Relaxed structures from a DFT study of Ge on Si's site at the 90° Shockley partial in Si (Fd-3m)

They can include metastable forms and reference structures, such as a clean host or a free molecule. Learned potentials proposed many of the starting structures, and made any amorphous part.

The defect in the dipole's cell (GeSi575, charge +2), relaxed in r2SCAN:
576
Lattice="18.8433 -18.9121 -0.0004 21.0148 18.9121 -0.0003 0 0 15.3992" pbc="T T T"
Si 16.45 -12.985 0.05
Si 23.079 -12.991 0.045
Si 18.667 -12.201 0.041
Si 25.254 -12.159 0.036
Si 11.93 -9.841 0.034
Si 14.168 -9.044 0
Si 9.705 -5.787 0.048
Si 30.722 5.808 0.049
Si 26.256 9.062 0.001
Si 28.494 9.86 0.034
Si 15.167 12.169 0.035
Si 21.754 12.215 0.041
Si 17.341 13.002 0.044
Si 23.97 12.999 0.049
Si 21.003 -16.151 0.104
Si 16.554 -15.346 0.095
Si 7.475 -6.653 0.053
Si 9.695 -3.372 0.069
Si 31.776 -2.883 0.127
Si 5.067 -2.749 0.11
Si 35.355 2.762 0.111
Si 8.646 2.894 0.129
Si 30.765 3.4 0.073
Si 4.34 3.567 0.103
Si 32.951 6.674 0.053
Si 17.237 15.357 0.103
Si 23.868 15.36 0.095
Si 19.417 16.163 0.104
Si 37.941 -0.39 0.196
Si 2.478 0.403 0.196
Si 4.735 -0.394 0.262
Si 35.685 0.406 0.265
Si 31.334 -0.604 0.534
Si 9.087 0.617 0.533
Si 29.063 -0.621 1.423
Si 11.358 0.624 1.421
Si 15.744 -0.396 1.686
Si 22.417 -0.382 1.748
Si 18.006 0.394 1.748
Si 24.678 0.408 1.685
Si 26.369 -5.923 1.839
Si 26.434 -3.584 1.799
Si 13.149 -3.474 1.822
Si 19.901 -3.538 1.823
Si 28.651 -2.901 1.784
Si 15.448 -2.742 1.816
Si 22.137 -2.734 1.811
Si 18.286 2.745 1.812
Si 24.968 2.756 1.82
Si 11.775 2.906 1.78
Si 13.99 3.593 1.798
Si 20.521 3.551 1.822
Si 14.053 5.932 1.84
Si 15.291 -9.834 1.93
Si 21.943 -9.842 1.917
Si 28.517 -9.8 1.862
Si 17.522 -9.053 1.917
Si 24.14 -9.037 1.905
Si 30.736 -6.789 1.856
Si 17.557 -6.688 1.873
Si 24.163 -6.692 1.863
Si 13.083 -5.854 1.878
Si 19.79 -5.899 1.864
Si 27.259 3.5 1.85
Si 20.632 5.913 1.865
Si 27.336 5.875 1.884
Si 16.258 6.702 1.861
Si 22.864 6.703 1.873
Si 9.685 6.796 1.857
Si 16.28 9.048 1.905
Si 22.899 9.068 1.918
Si 11.902 9.807 1.861
Si 18.477 9.854 1.916
Si 25.13 9.85 1.93
Si 17.69 -16.139 2.028
Si 19.892 -15.349 2.021
Si 13.089 -13.01 1.984
Si 19.781 -12.991 1.972
Si 15.315 -12.205 1.969
Si 21.981 -12.199 1.963
Si 10.813 -9.022 1.96
Si 10.826 -6.619 1.961
Si 32.916 -5.981 1.964
Si 6.319 -5.886 1.983
Si 32.854 -3.649 2.039
Si 6.243 -3.514 2.022
Si 34.985 -2.757 2.038
Si 8.465 -2.65 2.03
Si 31.967 2.664 2.038
Si 5.436 2.767 2.038
Si 34.186 3.53 2.026
Si 7.567 3.659 2.041
Si 7.505 5.99 1.968
Si 29.596 6.634 1.962
Si 29.609 9.038 1.96
Si 18.44 12.211 1.963
Si 25.107 12.222 1.968
Si 20.64 13.003 1.971
Si 20.53 15.362 2.021
Si 22.731 16.152 2.027
Si 1.406 -0.398 2.115
Si 39.014 0.412 2.115
Si 34.62 -0.409 2.214
Si 5.803 0.42 2.21
Si 8.083 -0.314 2.393
Si 32.341 0.325 2.394
Si 12.372 -0.308 3.415
Si 28.048 0.319 3.414
Si 25.755 -0.393 3.585
Si 14.666 0.403 3.587
Si 29.651 -3.75 3.734
Si 16.552 -3.537 3.747
Si 23.205 -3.526 3.74
Si 18.812 -2.751 3.743
Si 25.426 -2.737 3.715
Si 12.024 -2.649 3.739
Si 19.084 -0.398 3.679
Si 21.338 0.41 3.678
Si 14.997 2.747 3.716
Si 28.397 2.661 3.747
Si 21.607 2.763 3.747
Si 17.218 3.537 3.739
Si 23.866 3.552 3.749
Si 10.772 3.754 3.73
Si 18.634 -9.837 3.847
Si 25.222 -9.825 3.836
Si 27.421 -9.05 3.789
Si 14.165 -9.046 3.85
Si 20.85 -9.047 3.836
Si 14.196 -6.665 3.807
Si 20.883 -6.686 3.793
Si 27.423 -6.73 3.769
Si 29.644 -6.054 3.77
Si 16.449 -5.902 3.793
Si 23.098 -5.885 3.783
Si 17.324 5.896 3.783
Si 23.971 5.916 3.795
Si 10.777 6.058 3.771
Si 12.997 6.737 3.768
Si 19.538 6.699 3.793
Si 26.224 6.685 3.811
Si 12.999 9.057 3.789
Si 19.571 9.061 3.837
Si 15.197 9.833 3.834
Si 21.786 9.852 3.847
Si 16.557 -15.345 3.946
Si 16.451 -12.984 3.9
Si 23.079 -12.992 3.895
Si 18.668 -12.2 3.891
Si 25.254 -12.159 3.886
Si 11.927 -9.845 3.884
Si 7.475 -6.653 3.903
Si 9.705 -5.787 3.898
Si 9.695 -3.372 3.918
Si 30.727 3.387 3.92
Si 30.717 5.802 3.899
Si 32.947 6.669 3.903
Si 26.254 9.064 3.852
Si 28.494 9.861 3.884
Si 15.166 12.169 3.884
Si 21.754 12.215 3.891
Si 17.342 13.002 3.894
Si 23.97 12.999 3.899
Si 23.867 15.36 3.945
Si 21.003 -16.151 3.954
Si 31.777 -2.885 3.977
Si 5.067 -2.749 3.96
Si 37.942 -0.39 4.046
Si 2.478 0.402 4.046
Si 35.359 2.762 3.963
Si 8.646 2.894 3.978
Si 4.341 3.566 3.953
Si 17.237 15.357 3.953
Si 19.418 16.163 3.954
Si 4.735 -0.394 4.112
Si 35.687 0.406 4.115
Si 31.337 -0.606 4.383
Si 9.087 0.616 4.383
Si 29.064 -0.614 5.269
Si 11.358 0.624 5.271
Si 15.743 -0.397 5.536
Si 24.679 0.408 5.535
Si 26.434 -3.584 5.649
Si 28.649 -2.897 5.63
Si 22.417 -0.382 5.597
Si 18.005 0.394 5.597
Si 11.775 2.906 5.63
Si 13.989 3.593 5.647
Si 28.517 -9.8 5.712
Si 30.736 -6.79 5.707
Si 17.557 -6.688 5.723
Si 24.163 -6.692 5.713
Si 13.083 -5.854 5.728
Si 19.789 -5.9 5.713
Si 26.369 -5.923 5.688
Si 13.148 -3.474 5.672
Si 19.902 -3.538 5.672
Si 15.448 -2.743 5.666
Si 22.137 -2.734 5.661
Si 18.285 2.745 5.662
Si 24.973 2.755 5.667
Si 27.273 3.488 5.676
Si 20.519 3.551 5.673
Si 14.052 5.932 5.69
Si 20.631 5.913 5.715
Si 27.337 5.869 5.73
Si 16.258 6.702 5.711
Si 22.863 6.703 5.723
Si 9.685 6.796 5.707
Si 11.903 9.807 5.712
Si 13.087 -13.012 5.834
Si 19.781 -12.991 5.822
Si 15.314 -12.206 5.819
Si 21.981 -12.199 5.813
Si 15.29 -9.834 5.779
Si 21.943 -9.842 5.766
Si 17.521 -9.053 5.767
Si 10.812 -9.023 5.81
Si 24.14 -9.037 5.755
Si 10.825 -6.619 5.811
Si 32.917 -5.982 5.814
Si 6.319 -5.886 5.833
Si 7.505 5.99 5.818
Si 29.595 6.634 5.811
Si 16.28 9.048 5.755
Si 29.608 9.037 5.81
Si 22.899 9.068 5.768
Si 18.477 9.854 5.766
Si 25.129 9.851 5.78
Si 18.44 12.211 5.813
Si 25.106 12.223 5.819
Si 20.64 13.003 5.821
Si 17.691 -16.139 5.879
Si 19.892 -15.349 5.871
Si 32.855 -3.65 5.89
Si 6.243 -3.514 5.872
Si 34.985 -2.756 5.888
Si 8.465 -2.65 5.88
Si 31.956 2.662 5.881
Si 5.436 2.767 5.888
Si 34.179 3.528 5.872
Si 7.568 3.658 5.891
Si 20.53 15.362 5.871
Si 22.731 16.152 5.877
Si 1.406 -0.398 5.965
Si 39.014 0.412 5.965
Si 34.619 -0.408 6.063
Si 5.803 0.42 6.06
Si 8.083 -0.314 6.243
Si 32.339 0.325 6.244
Si 12.372 -0.308 7.265
Si 28.051 0.319 7.264
Si 25.756 -0.392 7.435
Si 14.666 0.403 7.437
Si 19.084 -0.398 7.529
Si 21.338 0.41 7.528
Si 27.421 -9.049 7.638
Si 20.883 -6.686 7.643
Si 27.424 -6.729 7.619
Si 29.644 -6.051 7.618
Si 16.449 -5.902 7.643
Si 23.098 -5.885 7.632
Si 29.65 -3.746 7.582
Si 16.552 -3.537 7.596
Si 23.205 -3.526 7.59
Si 18.813 -2.751 7.593
Si 25.427 -2.737 7.565
Si 12.024 -2.649 7.589
Si 14.996 2.747 7.566
Si 28.398 2.66 7.59
Si 21.609 2.763 7.595
Si 17.217 3.537 7.589
Si 23.869 3.552 7.596
Si 10.773 3.754 7.58
Si 17.324 5.896 7.633
Si 23.971 5.916 7.644
Si 10.777 6.058 7.621
Si 12.997 6.736 7.618
Si 19.537 6.7 7.643
Si 12.999 9.056 7.639
Si 16.45 -12.984 7.749
Si 23.079 -12.991 7.744
Si 18.667 -12.201 7.74
Si 25.254 -12.159 7.735
Si 11.926 -9.846 7.734
Si 18.634 -9.838 7.697
Si 25.223 -9.824 7.685
Si 14.165 -9.046 7.7
Si 20.849 -9.048 7.686
Si 14.195 -6.665 7.657
Si 9.705 -5.787 7.748
Si 30.716 5.801 7.748
Si 26.225 6.681 7.657
Si 19.571 9.061 7.687
Si 26.255 9.062 7.7
Si 15.197 9.833 7.683
Si 21.786 9.852 7.697
Si 28.493 9.86 7.734
Si 15.167 12.168 7.734
Si 21.753 12.215 7.741
Si 17.342 13.002 7.744
Si 23.969 13 7.749
Si 21.004 -16.151 7.804
Si 16.553 -15.346 7.794
Si 7.474 -6.654 7.753
Si 9.694 -3.372 7.768
Si 31.777 -2.885 7.827
Si 5.067 -2.749 7.81
Si 35.353 2.762 7.811
Si 8.646 2.893 7.829
Si 30.727 3.385 7.769
Si 4.341 3.566 7.802
Si 32.946 6.668 7.753
Si 17.237 15.357 7.802
Si 23.867 15.361 7.795
Si 19.417 16.163 7.804
Si 37.942 -0.39 7.896
Si 2.479 0.403 7.896
Si 4.735 -0.394 7.962
Si 35.686 0.406 7.965
Si 31.336 -0.606 8.233
Si 9.087 0.616 8.233
Si 29.064 -0.615 9.12
Si 11.358 0.624 9.121
Si 15.743 -0.396 9.386
Si 22.417 -0.382 9.446
Si 18.005 0.394 9.447
Si 24.678 0.409 9.383
Si 26.369 -5.923 9.538
Si 26.434 -3.583 9.499
Si 13.149 -3.474 9.522
Si 19.902 -3.538 9.522
Si 28.649 -2.897 9.481
Si 15.448 -2.743 9.515
Si 22.137 -2.734 9.51
Si 18.285 2.745 9.511
Si 24.973 2.755 9.515
Si 11.775 2.906 9.48
Si 27.273 3.488 9.518
Si 13.989 3.593 9.498
Si 20.519 3.551 9.521
Si 14.052 5.932 9.54
Si 15.29 -9.835 9.629
Si 21.943 -9.842 9.616
Si 28.517 -9.8 9.562
Si 17.521 -9.053 9.616
Si 24.14 -9.037 9.605
Si 30.736 -6.79 9.555
Si 17.557 -6.688 9.573
Si 24.163 -6.692 9.563
Si 13.083 -5.854 9.577
Si 19.79 -5.9 9.563
Si 20.631 5.913 9.565
Si 27.338 5.869 9.578
Si 16.258 6.702 9.561
Si 22.863 6.703 9.572
Si 9.685 6.796 9.557
Si 16.28 9.048 9.605
Si 22.899 9.068 9.617
Si 11.903 9.806 9.561
Si 18.477 9.854 9.616
Si 25.13 9.852 9.628
Si 17.691 -16.139 9.726
Si 19.892 -15.349 9.72
Si 13.087 -13.013 9.683
Si 19.781 -12.991 9.671
Si 15.314 -12.206 9.668
Si 21.981 -12.199 9.662
Si 10.812 -9.023 9.66
Si 10.826 -6.619 9.661
Si 32.917 -5.982 9.664
Si 6.319 -5.886 9.683
Si 32.854 -3.65 9.739
Si 6.244 -3.514 9.722
Si 34.984 -2.756 9.737
Si 8.465 -2.65 9.729
Si 31.955 2.662 9.732
Si 5.436 2.767 9.738
Si 34.178 3.527 9.722
Si 7.568 3.659 9.741
Si 7.505 5.99 9.668
Si 29.595 6.634 9.66
Si 29.608 9.038 9.66
Si 18.44 12.211 9.663
Si 25.106 12.223 9.668
Si 20.64 13.003 9.671
Si 20.53 15.362 9.721
Si 22.731 16.153 9.727
Si 1.406 -0.398 9.814
Si 39.013 0.412 9.815
Si 34.618 -0.408 9.913
Si 5.803 0.42 9.91
Si 8.083 -0.314 10.093
Si 32.338 0.325 10.094
Si 12.372 -0.308 11.115
Si 28.049 0.318 11.113
Si 25.755 -0.392 11.284
Si 14.666 0.403 11.287
Si 29.651 -3.75 11.43
Si 16.552 -3.537 11.446
Si 23.205 -3.526 11.439
Si 18.813 -2.751 11.443
Si 25.426 -2.736 11.415
Si 12.024 -2.648 11.439
Si 19.083 -0.398 11.378
Si 21.337 0.41 11.376
Si 14.998 2.747 11.415
Si 28.396 2.661 11.434
Si 21.607 2.763 11.443
Si 17.219 3.537 11.439
Si 23.865 3.553 11.442
Si 10.773 3.754 11.43
Si 18.634 -9.837 11.546
Si 25.222 -9.825 11.535
Si 14.165 -9.046 11.55
Si 20.85 -9.047 11.535
Si 27.421 -9.05 11.488
Si 14.196 -6.665 11.507
Si 20.883 -6.686 11.493
Si 27.424 -6.73 11.468
Si 29.645 -6.054 11.467
Si 16.449 -5.901 11.493
Si 23.098 -5.885 11.482
Si 17.324 5.896 11.483
Si 23.971 5.917 11.493
Si 10.777 6.059 11.471
Si 12.997 6.737 11.468
Si 19.538 6.699 11.493
Si 26.224 6.685 11.504
Si 12.999 9.058 11.489
Si 19.571 9.061 11.537
Si 26.255 9.065 11.549
Si 15.197 9.833 11.534
Si 21.787 9.852 11.547
Si 16.556 -15.346 11.643
Si 16.451 -12.984 11.599
Si 23.079 -12.991 11.594
Si 18.668 -12.2 11.59
Si 25.254 -12.159 11.585
Si 11.927 -9.845 11.583
Si 7.475 -6.653 11.602
Si 9.705 -5.787 11.597
Si 9.695 -3.372 11.618
Si 30.726 3.387 11.62
Si 30.716 5.802 11.597
Si 32.947 6.668 11.603
Si 28.494 9.861 11.584
Si 15.167 12.168 11.584
Si 21.754 12.215 11.591
Si 17.341 13.002 11.594
Si 23.97 12.999 11.599
Si 23.867 15.36 11.644
Si 21.003 -16.151 11.654
Si 31.777 -2.886 11.676
Si 5.067 -2.749 11.659
Si 37.941 -0.39 11.746
Si 2.478 0.403 11.746
Si 35.358 2.762 11.658
Si 8.646 2.894 11.678
Si 4.34 3.566 11.652
Si 17.237 15.357 11.652
Si 19.417 16.163 11.654
Si 4.735 -0.394 11.812
Si 35.685 0.406 11.815
Si 31.335 -0.608 12.084
Si 9.087 0.617 12.083
Si 29.062 -0.624 12.965
Si 11.358 0.625 12.971
Si 15.744 -0.396 13.236
Si 24.676 0.409 13.232
Si 26.432 -3.585 13.348
Si 28.648 -2.904 13.328
Si 22.416 -0.382 13.296
Si 18.006 0.394 13.297
Si 11.776 2.906 13.33
Si 27.256 3.499 13.344
Si 13.99 3.594 13.347
Si 28.517 -9.8 13.412
Si 30.736 -6.788 13.406
Si 17.557 -6.688 13.423
Si 24.163 -6.692 13.412
Si 13.083 -5.854 13.427
Si 19.79 -5.899 13.413
Si 26.369 -5.924 13.388
Si 13.149 -3.474 13.372
Si 19.902 -3.538 13.372
Si 15.449 -2.742 13.365
Si 22.137 -2.734 13.36
Si 18.287 2.745 13.361
Si 24.966 2.756 13.361
Si 20.521 3.551 13.372
Si 14.053 5.933 13.39
Si 20.632 5.913 13.415
Si 27.335 5.874 13.424
Si 16.258 6.702 13.411
Si 22.864 6.703 13.423
Si 9.685 6.797 13.407
Si 11.902 9.808 13.411
Si 13.088 -13.011 13.533
Si 19.78 -12.991 13.521
Si 15.315 -12.206 13.518
Si 21.981 -12.199 13.512
Si 15.291 -9.834 13.479
Si 21.942 -9.842 13.466
Si 17.522 -9.053 13.466
Si 10.812 -9.022 13.509
Si 24.14 -9.038 13.454
Si 10.826 -6.619 13.51
Si 32.916 -5.982 13.514
Si 6.319 -5.886 13.533
Si 7.505 5.99 13.517
Si 29.596 6.633 13.51
Si 16.281 9.048 13.455
Si 29.609 9.037 13.51
Si 22.9 9.068 13.467
Si 18.477 9.854 13.466
Si 25.131 9.851 13.479
Si 18.44 12.211 13.513
Si 25.107 12.222 13.518
Si 20.64 13.003 13.521
Si 17.689 -16.139 13.577
Si 19.891 -15.349 13.57
Si 32.854 -3.649 13.589
Si 6.244 -3.514 13.571
Si 34.984 -2.756 13.587
Si 8.466 -2.649 13.579
Si 31.966 2.663 13.577
Si 5.436 2.767 13.588
Si 34.185 3.528 13.569
Si 7.567 3.659 13.59
Si 20.529 15.362 13.571
Si 22.731 16.152 13.577
Si 1.405 -0.398 13.664
Si 39.013 0.412 13.665
Si 34.617 -0.408 13.763
Si 5.803 0.42 13.76
Si 8.083 -0.313 13.942
Si 32.337 0.326 13.944
Si 12.373 -0.308 14.965
Si 28.043 0.282 14.96
Si 25.747 -0.4 15.133
Si 14.667 0.403 15.136
Si 19.084 -0.397 15.228
Si 21.339 0.41 15.227
Si 27.421 -9.049 15.338
Si 20.882 -6.687 15.343
Si 27.423 -6.729 15.318
Si 29.644 -6.052 15.318
Si 16.45 -5.9 15.342
Si 23.096 -5.887 15.332
Si 29.65 -3.747 15.282
Si 16.553 -3.537 15.296
Si 23.201 -3.529 15.29
Si 18.813 -2.75 15.293
Si 25.422 -2.742 15.264
Si 12.024 -2.649 15.289
Si 14.998 2.747 15.265
Ge 28.405 2.66 15.291
Si 21.61 2.764 15.294
Si 17.219 3.537 15.288
Si 23.87 3.552 15.296
Si 10.772 3.754 15.28
Si 17.325 5.896 15.333
Si 23.972 5.916 15.344
Si 10.777 6.059 15.321
Si 12.997 6.737 15.318
Si 19.538 6.699 15.343
Si 12.999 9.057 15.339
Si 18.634 -9.838 15.396
Si 25.222 -9.824 15.385
Si 20.849 -9.048 15.385
Si 14.197 -6.664 15.357
Si 26.225 6.681 15.357
Si 19.572 9.061 15.387
Si 15.197 9.833 15.383
Si 21.787 9.852 15.396
